Computed values

InGaZnO₄ in the amorphous state, O atom (bonded to 3 In; 2.93 Å from the defect) at an O vacancy holding one H (charge -1; as H on metal; the missing O was bonded to 1 In, 1 Ga and 1 Zn; nearest metals Ga at 1.4 Å, In at 1.7 Å, Zn at 2.2 Å, Zn at 3.3 Å and In at 3.5 Å) / HSE06 on r2SCAN geometries (remark: such values missed their lab check; a learned potential made the glass; metals trap two of the electrons, and in HSE06 such forms are almost never as stable as charge +1) / quadrupole coupling C_Q of ¹⁷O 6.89 MHz
the reaction ring-C6* → chain-C6* on Al-terminated θ-CuAl2(001), chain-C6: a chain of bare carbon atoms, ring-C6: a ring of bare carbon atoms / RPBE//rev-vdW-DF2 (remark: not checked against measurements; the surface itself rearranges) / reaction energy (each species adsorbed separately) -1.22 eV
Heusler AlCu₂Sc, (001) single crystal, transport along [110], fully diffuse surface scattering (p = 0) / r2SCAN + a Boltzmann size-effect model (remark: not checked against measurements; its bulk resistivity comes from a calculation that missed its lab check) / square-wire resistivity at 295 K (5 nm wide) 42.3 μΩ cm / square-wire resistivity at 295 K (10 nm wide) 27.2 μΩ cm / square-wire resistivity at 295 K (20 nm wide) 19.8 μΩ cm
SiBr adsorbed on Si-terminated t-MoSi₂(112) / rev-vdW-DF2 (remark: the surface itself rearranges) / net Bader charge on the adsorbate -0.16 e / work function change on adsorption (one adsorbate per 1.24 nm²) 0.17 eV / highest harmonic wavenumber of the adsorbate 433 cm-1
a free-standing (001) film of 8 cation layers cut from non-polar orthorhombic (Pbcn) ZrO2, indexed on a 5.0 × 5.6 × 5.2 Å cell, bare / r2SCAN+rVV10 (remark: not checked against measurements; the Pbcn crystal isn't quite a minimum; the film left that phase as it relaxed, and what it became depends on the search) / mean bond length in cation layer 1 (counted from the surface, mean of both faces) 2.085 Å / mean bond length in cation layer 2 (counted from the surface, mean of both faces) 2.136 Å / mean bond length in cation layer 3 (counted from the surface, mean of both faces) 2.140 Å / mean bond length in cation layer 4 (counted from the surface, mean of both faces) 2.140 Å
(101) surface of α-cristobalite SiO₂ with a single-silanol density of 4.9 nm⁻², N atom (in C6H18N3Sn; bonded to 2 C and Sn; accepting an H bond from O; one of 2 alike) of the adsorbed product of the step O-H* + Sn(NMe2)4 → O-Sn(NMe2)3* + HNMe2, at a coverage of 0.61/nm² / PBEsol ΔSCF on r2SCAN+rVV10 geometries (remark: its lab check passed, but had no case like this; the product may have lower forms) / core-level N 1s binding energy (from the vacuum level of the adsorbate-free surface, calibrated to one measured line) 404.86 eV
elementary step Ti(CH₃)(NH)Cl₃* → Ti(NH)Cl₃* + CH₃* on TiN(100) with mixed N/Ti termination / harmonic transition-state theory on RPBE//rev-vdW-DF2 / log10 of the forward rate constant in s⁻¹ (200 °C) 1.2 / log10 of the forward rate constant in s⁻¹ (300 °C) 3.1 / log10 of the forward rate constant in s⁻¹ (400 °C) 4.5 / log10 of the backward rate constant in s⁻¹ (300 °C, per site at unit coverages) -0.9
cyclo[CH(O)CHCHCHCH]_ad → CHCHCHCHCHO_ad on the (110) surface of Mo / harmonic transition-state theory on rev-vdW-DF2 (remark: this method missed its lab check on barriers) / log10 of the forward rate constant in s⁻¹ (200 °C) 7.0 / log10 of the forward rate constant in s⁻¹ (300 °C) 8.0 / log10 of the forward rate constant in s⁻¹ (400 °C) 8.8 / log10 of the backward rate constant in s⁻¹ (300 °C) 3.6
the reaction CH3NH2* → CH2NH2* + H* on Sc/Si-terminated ScSi(010) (axes c < a < b) / harmonic transition-state theory on r2SCAN+rVV10//rev-vdW-DF2 (remark: the same calculation in rev-vdW-DF2 missed its lab check on barriers) / log10 of the backward rate constant in s⁻¹ (300 °C, per site at unit coverages) 2.1 / log10 of the reaction probability per collision from the gas (300 °C) -3.3
a shorted capacitor of polar (Pca21) Hf0.5Zr0.5O2 (001) between Ti-ended TiN(111) electrodes, 8 cation planes thick, ordered alloy, rock-salt TiN strained to fit the film, abrupt single-domain model, polarization counted from cubic fluorite, polarized from bottom to top, with one O vacancy in the outermost layer at the bottom interface, one per 79 Å², neutral cell, planes counted from the interface that the polarization points away from / r2SCAN+rVV10 (remark: not checked against measurements; the film became distorted at an interface) / out-of-plane polar cation-anion offset in cation plane 2 0.25 Å / out-of-plane polar cation-anion offset in cation plane 3 0.26 Å / out-of-plane polar cation-anion offset in cation plane 4 0.26 Å / out-of-plane polar cation-anion offset in cation plane 5 0.26 Å / out-of-plane polar cation-anion offset in cation plane 6 0.26 Å / out-of-plane polar cation-anion offset in cation plane 7 0.18 Å
non-crystalline In–Ga–Zn oxide with [In]:[Ga]:[Zn] = 3:1:1, O atom (bonded to 2 In and 2 Zn; 3.76 Å from the defect) at interstitial H (charge +1; as a hydroxyl; nearest metals Ga at 2.5 Å, Zn at 2.6 Å, In at 2.7 Å, In at 2.9 Å and In at 3.1 Å) / HSE06 on r2SCAN geometries (remark: such values missed their lab check; a learned potential made the glass) / quadrupole coupling C_Q of ¹⁷O -4.71 MHz
gaseous IrI4⁻, triplet, anion of: iridium tetraiodide / ωB97X-D3(BJ) (remark: a ground state's spin is unsure) / Hirshfeld charge on the Ir atom 0.02 e / Hirshfeld charge on each I atom -0.26 e / Hirshfeld spin population on the Ir atom 1.39 / Hirshfeld spin population on each I atom 0.15
amorphous ZrSiO4, reaction Zr-O + H2O → Zr-OH + H-O of one molecule with one Zr-O bond, at one 2.07 Å bond picked for a low transition state, with the attacked Zr bonded to 5 O, and the leaving O to 3 Zr at angles of 99° and 155° to the bond / r2SCAN+rVV10 (remark: this method missed its lab check on reaction energies; a learned potential made the glass; other bonds change too; the search is unsure in glasses with a metal; the attacked bond doesn't fully break) / reaction energy (from the free gas and the empty glass, negative if favourable) -1.25 eV
wurtzite AlN (space group P63mc), Ga migration by the interstitial mechanism, path: the lowest for long-range travel within one plane, charge +1 / r2SCAN (remark: not checked against measurements) / migration barrier 0.34 eV
wurtzite BeO (space group P63mc), Y on Be's site / HSE06 (remark: the carriers may be the host's own; this method missed its lab check on levels) / emission width at 300 K (hole capture at charge 0) 0.80 eV
rhombohedral O₆Pb₂TiZr (space group R3m, no. 160), Niᵢ, best-case growth conditions for incorporation, μ_Ni = 0 eV with the elemental standard state as zero / r2SCAN with HSE06 band edges (remark: a lower state may be missing; not checked against measurements) / formation energy with Fermi level at valence band top (charge +4) -4.75 eV / formation energy with Fermi level at valence band top (charge +3) -4.09 eV / formation energy with Fermi level at valence band top (charge +2) -2.96 eV / formation energy with Fermi level at valence band top (charge +1) -0.81 eV / formation energy with Fermi level at valence band top (charge 0) 2.37 eV / formation energy with Fermi level in mid gap 0.92 eV
a free-standing (110) film of 8 cation layers cut from polar orthorhombic (Pca21) HfO2, polar axis c, at +3% biaxial strain, bare / r2SCAN on r2SCAN+rVV10 geometries (remark: not checked against measurements) / surface energy (mean of both faces, relative to the equally strained crystal) 1.66 J/m² / energy relative to the bulk monoclinic (P21/c) phase without strain 629.4 meV per cation / energy of the equally strained crystal that it was cut from relative to the bulk monoclinic (P21/c) phase without strain 127.9 meV per cation / magnitude of the difference between its faces' vacuum levels 0.00 eV
V–Bi pair (neutral atoms, isolated), vs. Ecm, classical scattering on the repulsive part of V(r), lowest state found / scalar-relativistic CCSD(T) (remark: not checked against measurements; less sure, as one determinant describes the pair poorly) / momentum-transfer cross section (at 100 eV) 5.04 Å² / momentum-transfer cross section (at 300 eV) 3.10 Å² / momentum-transfer cross section (at 1000 eV) 1.66 Å² / momentum-transfer cross section (at 3000 eV) 0.891 Å²
BCl(O₂CH)⁺ + Cl + 2e⁻ channel in electron ionization of gaseous BCl₂(O₂CH) / r2SCAN-D4//ωB97X-D3(BJ) (remark: not checked against measurements) / thermochemical threshold energy at 0 K 11.97 eV
Si(001)-2×1 surface without adsorbates, band of the scissor of SiH2 bonded to C and Ge (one mode per cell) at the reacting site after the step SiH3CH3(g) → SiH2CH3* + H* (at neighbouring atoms of two dimers in one row (bare Si and bare Ge)), A_cell = 2.4 nm² / PBEsol (remark: the product may have lower forms) / harmonic wavenumber 887 cm-1
t-Hf₀.₅Zr₀.₅O₂:Sr (P42/nmc) with 6.25% Sr on the cation sublattice and 3.12% charge-compensating V_O on the O sublattice, relaxed lattice parameters and positions (zero stress), one Hf₁₅Zr₁₅Sr₂O₆₂ SQS, no configurational averaging / r2SCAN+rVV10 (remark: the tetragonal cell is distorted, and is tetragonal only on average) / density 8.002 g/cm³ / effective polar phonon frequency 244 cm-1
non-crystalline In–Ga–Zn oxide with [In]:[Ga]:[Zn] = 3:1:2, O atom (bonded to 2 In and 2 Zn; 3.47 Å from the defect) at interstitial H (charge -1; as H on metal; nearest metals Ga at 1.6 Å, In at 2.2 Å, Zn at 3.2 Å, Zn at 3.3 Å and Zn at 3.3 Å) / r2SCAN (remark: not checked against measurements; a learned potential made the glass; usually not the lowest form at this charge; without the cell's charged background, about 0.2 eV higher per unit of positive charge; with the core hole its sign may differ) / initial-state O 1s binding-energy shift (relative to its element's mean in the defect-free film) 0.30 eV / initial-state O 1s binding-energy shift (relative to the same atom without the defect) 0.19 eV
zinc-blende InP (space group F-43m), interstitial Al / HSE06 (remark: a lower state may be missing; this method missed its lab check) / transition level above valence band (+3/+2) 0.78 eV / transition level below conduction band (+3/+2) 0.63 eV / transition level above valence band (+2/+1) 1.16 eV / transition level below conduction band (+2/+1) 0.26 eV
Ga₂O₃ in the amorphous state, O atom (bonded to 4 Ga at 1.83 to 2.09 Å), pristine, quenched model 3 / r2SCAN (remark: such values missed their lab check; a learned potential made the glass) / quadrupole coupling C_Q of ¹⁷O -3.10 MHz / field-gradient asymmetry η 0.77